Calculated properties

HSE06 on r²SCAN geometries gives an O atom (bonded to 1 Ga and 3 Zn at 1.84 to 2.07 Å) in amorphous In-Ga-Zn-O (In:Ga:Zn = 1:1:2) (quenched structure 3, no defects) (remark: such values missed their lab check; a learned potential made the glass; the sign means little, as η is near 1) a quadrupole coupling C_Q of ¹⁷O of 1.94 MHz.
r²SCAN+rVV10 gives zinc blende Al0.75Sc0.25N with B on 4.17% of the cation sites (stress-free, one quasi-random Al34Sc12B2N48 cell) a mean Bader charge of Al of 2.48 e, a mean Bader charge of Sc of 1.86 e, a mean Bader charge of B of 2.15 e and a mean Bader charge of N of -2.31 e.
r²SCAN+rVV10 predicts that o-ZrO2 (Pca2₁, polar) with 1.56% of O sites vacant and uncompensated (mechanically free, Zr32O63 cell, lowest of the unconstrained pathways found for reversing the polarization of 32 formula units) (remark: not checked against measurements; a path that begins at a vacancy wasn't tried) has a switching barrier of 40.7 meV per formula unit.
r²SCAN-D4//ωB97X-D3(BJ) predicts that the gas-phase dissociative electron attachment e⁻ + HfCl4(py) → HfCl3(py)⁻ (rearranged) + Cl (py: pyridine) (remark: not checked against measurements) has a thermochemical threshold energy at 0 K of 2.63 eV.
ωB97M-V//ωB97X-D3(BJ) predicts that the intermediate complex on the reactant side of the transition state for the gas-phase insertion AlF3 + SiF2 → Al(SiF3)F2 (S = 0) (remark: not checked against measurements) has an enthalpy at 298 K relative to the separated reactants of -37.6 kJ/mol.
ωB97X-D3(BJ) gives the bimolecular gas-phase insertion step SiF2 + Al(CH3)3 → Al(SiF2CH3)(CH3)2 a Al-C distance (broken bond, in the product) of 3.74 Å, a Al-C Mayer bond order (broken bond, in the product) of 0.00, a Al-Si distance (new bond in the product) of 2.46 Å, a Al-Si Mayer bond order (new bond in the product) of 0.87, a Si-C distance (new bond in the product) of 1.86 Å and a Si-C Mayer bond order (new bond in the product) of 1.11.
LAK on r²SCAN geometries gives heavily arsenic-doped 3C-SiC (F-43m) with 1.56% carbon-site substitution (7.6×10²⁰ cm⁻³) (neutral dopants in a periodic supercell, undoped r2SCAN lattice parameters, without SOC) (remark: not checked against measurements) a dopant scattering potential for electrons (rms matrix element times cell volume, between states 1.44 Å⁻¹ apart and 0.00 eV from the band edge) of 120 eV Å³.
PBEsol on rescaled r²SCAN geometries gives a free-standing 1.03 nm diameter [001] nanowire of WSi2 (I4/mmm) (modeled as a periodic W16Si32 cell of 48 atoms) (remark: not checked against measurements) an excess energy over the bulk crystal (0 K) of 0.867 eV/atom and an excess energy per nominal surface area (0 K) of 2.66 J/m².
rev-vdW-DF2 gives Al in place of one Ti atom 1.1 Å below the Si/Ti-terminated Ti5Si3(0001) surface (remark: this method missed its lab check on pure metals) a substitution energy (Al taken from solid Al, Ti returned to solid Ti) of 1.05 eV.
ωB97X-D3(BJ) predicts that the reactant complex of the gas-phase reaction Hf(CH3)2Cp2 + Si(OH)(CH3)(OSiH3)2 → Hf(OSi(CH3)(OSiH3)2)(CH3)2Cp + CpH (singlet; second reactant: a molecular model of a silanol beside a methyl; surface modeled: a low-k organosilicate) has a H-C distance (bond that the reaction forms) of 2.96 Å and a H-C Mayer bond order (bond that the reaction forms) of 0.00.
r²SCAN with semicore states predicts that an In atom (bonded to 5 O at 2.05 to 2.29 Å) in amorphous InGaO_x (In/Ga = 1/1) (quenched structure 2, no defects) (remark: such values missed their lab check, which had only other elements; a learned potential made the glass; the sign means little, as η is near 1) has a quadrupole coupling C_Q of ¹¹⁵In of 286 MHz.
scalar-relativistic LDA predicts that a single gas-phase pair of neutral P atoms (lowest electronic state found, relative to the separated-atom limit) (remark: not checked against measurements) has an interaction energy (1.5 Å apart) of -1.007 eV, an interaction energy (1.6 Å apart) of -3.813 eV and an interaction energy (1.8 Å apart) of -6.069 eV.
RPBE predicts that Cl substituting for Ti at the metastable form of the coincidence interface of C54 TiSi2(001) with N-terminated TiN(111) (one solute atom per 1.38 nm², matched at 7:19 surface cells, rotated by 4.2°, TiN strained by -3.1% and -3.6%, with a the shortest axis and c the longest) (remark: the same calculation in r2SCAN missed its lab check; an idealized interface, with no sites tried inside the TiN; the clean interface may be only metastable; the fracture surfaces are metastable; the host has moments that may be an artifact; the conductor would break within itself first) has a Rice-Wang change in the work of separation per solute atom (negative if embrittling) (solute on the TiSi2 fracture surface) of -5.28 eV.
r²SCAN on r²SCAN+rVV10 geometries gives a free-standing (101) film of 8 cation layers cut from polar orthorhombic (Pca21) Hf0.5Zr0.5O2 (polar axis c, Hf and Zr in alternate planes, with 2 × (F⁻ added on the positive face and O replaced by F on the negative face) per 37 Å² cell) (remark: not checked against measurements; includes the effect of the field from its faces' net charge; it may have no barrier to the lower form; only metastable) an excess energy per surface area (mean of both faces, relative to the crystal and free HF and H2O at 0 K) of 0.717 J/m², an energy relative to the bulk monoclinic (P21/c) phase and free HF and H2O at 0 K of 260.6 meV per cation and an energy change from the bare film (per pair of charges put on the faces, taking up HF and giving off H2O, negative if favorable) of -2.834 eV.
DFT (r2SCAN) predicts that O interstitial defect in amorphous Ga2O3 (site that at defect charge 0 hosts a peroxo group, with two O–Ga bonds of 1.97 and 2.01 Å from one O and two of 1.88 and 2.12 Å from the other) (remark: a learned potential made the glass; not checked against measurements, and a related check on crystals missed; the RPA puts such levels lower in energy; one site in one model) has a transition level below conduction band (0/-2) of 1.58 eV.
hybrid DFT (HSE06) predicts that V_O defect in a stack of a-HfO2 sandwiched between TiN(111) electrodes, with added O at an areal density of 5.2 nm⁻² (9.4 angstrom from the electrode's outer atomic plane at interface no. 1, inside non-crystalline HfO2, bonding partners 4 Hf, 8.6×10¹³ per square centimetre) (remark: one site in one model; includes a false magnetism of the electrode) has a charge state at the electrode's Fermi level of 0.00 e, a number of Bader electrons that the electrode gains from the defect of 0.01 and a shortest distance across the vacancy, Hf-Hf of 3.08 Å.
DD-r²SCAN predicts that B_{i} in zincblende Si0.5Ge0.5 (alloy with ordered site occupancy, spin-only moment 1 μ_B at charge state 0, 0 μ_B at charge state -1, higher-energy metastable configuration at charge state -1) (remark: one charge is never the lowest (negative U); a lower electronic state was found; such values missed their lab check) has an emission width at 0 K (hole capture at charge -1) of 0.12 eV.
PW6B95-D3(BJ)//ωB97X-D3(BJ) predicts that an intermediate of the gas-phase ligand exchange TiCl4 + Al(N(CH3)2)3 → Ti(N(CH3)2)Cl3 + Al(N(CH3)2)2Cl (singlet, both breaking and forming bonds present) (remark: not checked against measurements) has an enthalpy at 298 K relative to the separated reactants of -128.7 kJ/mol.
DFT (r2SCAN) gives an O atom (bonded to 1 In, 1 Ga and 2 Zn; 3.17 Å from the defect) at interstitial H (charge -1; as a hydroxyl; nearest metals Zn at 2.4 Å, In at 2.6 Å, In at 2.6 Å, Zn at 2.8 Å and In at 3.2 Å) in amorphous-phase InGaZnO4 (remark: such values missed their lab check; a learned potential made the glass; it may ionize in a larger cell; metals trap two of the electrons, and in HSE06 such forms are almost never as stable as charge +1; includes a lasting rearrangement of the glass) a quadrupole coupling C_Q of ¹⁷O of -1.30 MHz and a field-gradient asymmetry η of 0.59.
r²SCAN+rVV10 predicts that a single Mo adatom on Cu(110) under 3% of biaxial compression (remark: not checked against measurements; the adatom is metastable, as it's lower once it enters or rearranges the surface; the adatom is partly embedded, or the surface buckles under it) has a hopping diffusion barrier in the easiest direction of 0.156 eV, a hopping diffusion barrier in the second easiest direction of 1.256 eV and a barrier for exchange with a surface atom of 0.185 eV.
harmonic transition-state theory on optB88-vdW//rev-vdW-DF2 predicts that the reaction RuOF* → RuO* + F* on Ru(0001) precovered with 23.6 B per nm² (1.02 nm² cell) (remark: the same calculation in rev-vdW-DF2 missed its lab check on clean surfaces' barriers; the surface itself rearranges; the layer rearranges into a lower form than its reference; the layer has a lower arrangement that the search missed; the search may have missed a lower arrangement of the layer; only an estimate, as no saddle converged) has a log10 of the backward rate constant in s⁻¹ (300 °C, per site at unit coverages) of 3.6.
r²SCAN-D4//ωB97X-D3(BJ) predicts that gaseous C2N2 (name: cyanogen) has an adiabatic ionization energy of 12.89 eV.
ωB97X-D3(BJ) gives the transition state of the gas-phase reaction Si(CH3)3(NHSi(CH3)3) + Si(OH)(CH3)(OSiH3)2 → Si(CH3)(OSiH3)2(OSi(CH3)3) + Si(CH3)3(NH2) (singlet path; second reactant: a molecular model of a silanol beside a methyl; surface modeled: a low-k organosilicate) a H-N distance (forming bond) of 1.05 Å and a H-N Mayer bond order (forming bond) of 0.81.
DD-PBE0 on HSE06 geometries predicts that Cr_{Si} in beta-Si3N4 (P63/m) (charge -2, spin 2, about Cs symmetry, nucleus: N with 2 Si at 1.66 Å and 1 Cr at 1.96 Å, 1.96 Å from the atom with the most spin) has an isotropic ¹⁴N hyperfine coupling a of -3.09 MHz, an axial ¹⁴N hyperfine coupling b (A∥ = a + 2b) of 0.40 MHz and a net spin on the atom (in its Voronoi cell) of 0.062 electrons.
r²SCAN+rVV10 on rev-vdW-DF2 geometries gives an ordered monolayer of the alkyne C8H6 (R-C≡CH → RCC* + ½ H2, R = phenyl) on clean W(110) single-crystal surface (remark: this kind of calculation missed its lab check) a packing density with the lowest energy per molecule (out of 3.54, 4.04 and 4.72) of 3.54 molecules/nm².
r²SCAN with semicore states gives a Zn atom (bonded to 4 O at 1.90 to 2.00 Å) in amorphous In-Ga-Zn-O (In:Ga:Zn = 3:1:2) (quenched structure 7, no defects) (remark: such values missed their lab check; a learned potential made the glass) a quadrupole coupling C_Q of ⁶⁷Zn of 16.2 MHz.
scalar-relativistic CCSD(T) gives an isolated pair of neutral Cs and Ir atoms (lowest electronic state found, classical scattering by the repulsive part of the potential, by centre-of-mass energy) (remark: not checked against measurements) a momentum-transfer cross section (at 100 eV) of 5.69 Å² and a momentum-transfer cross section (at 300 eV) of 3.85 Å².
rev-vdW-DF2 gives one S atom filling a single Si vacancy in the top atomic layer of the Si-terminated (10-12) facet of TaSi2 (sulfur relaxes away from the ideal site) a height of S above the clean surface's top atoms of 0.82 Å, a displacement of S from the lattice site of 1.79 Å, a distance from S to the nearest Ta of 2.38 Å, a Bader charge of S of -0.81 e and a largest displacement of a host atom of 0.17 Å.
PBE0-D3(BJ)//ωB97X-D3(BJ) gives the gas-phase dissociation Ti(C5Me5) → Ti + C5Me5 (remark: not checked against measurements; a ground state's spin is unsure) a bond dissociation energy at 0 K of 3.56 eV.
RPBE predicts that F_{i} diffusion in Ir (path: the lowest for long-range travel) (remark: the same calculation in PBEsol missed its lab check) has a lowest principal value of the saddle's elastic dipole less the ground state's orientation average (positive if it expands the crystal) of -2.2 eV, a middle principal value of the saddle's elastic dipole less the ground state's orientation average (positive if it expands the crystal) of 0.2 eV and a highest principal value of the saddle's elastic dipole less the ground state's orientation average (positive if it expands the crystal) of 3.0 eV.
DFT (r2SCAN) predicts that a Ga atom (neighbours O at 1.87, 1.88 and 1.89 Å; H at 1.56 Å; nearest metal Ga at 2.97 Å; 1.56 Å from the defect) at an O vacancy holding one H (charge +1; as H on metal; the missing O was bonded to 1 In, 1 Ga and 2 Zn; nearest metals Ga at 1.7 Å, Zn at 2.1 Å, Zn at 2.3 Å, In at 2.8 Å and Ga at 3.5 Å) in amorphous In-Ga-Zn-O (In:Ga:Zn = 1:3:2) (remark: not checked against measurements; a learned potential made the glass; without the cell's charged background, about 0.2 eV higher per unit of positive charge; with the core hole its sign may differ) has an initial-state Ga 1s binding-energy shift (relative to its element's mean in the defect-free film) of 0.91 eV and an initial-state Ga 1s binding-energy shift (relative to the same atom without the defect) of 0.32 eV.
r²SCAN-D4/SMD//B3LYP-D4 predicts that the wet-etch step in which HF and H3O⁺ in water jointly break the Y-O bond of the Y2O3 cluster model YF2(H2O)-OY(OH)2(H2O) (3 extra explicit H2O, [preassociated etchant] = 1 M, via initial coordination of the entering group to the metal) (remark: this method missed its lab check; includes the metal's uptake of water; the metal may hold too few waters; forms with a further bridge, which can be much lower, were left out) has a Gibbs energy of the reactant complex relative to the separated reactants (25 °C) of -160.7 kJ/mol, a Gibbs energy of the first transition state relative to the separated reactants (Y-F forms, 25 °C) of -148.7 kJ/mol, a Gibbs energy of the intermediate relative to the separated reactants (with the bond whole and a new group other than water on the metal, 25 °C) of -198.4 kJ/mol, a Gibbs energy of the second transition state relative to the separated reactants (Y-O breaks, 25 °C) of -164.0 kJ/mol and a Gibbs energy of the product complex relative to the separated reactants (25 °C) of -170.1 kJ/mol.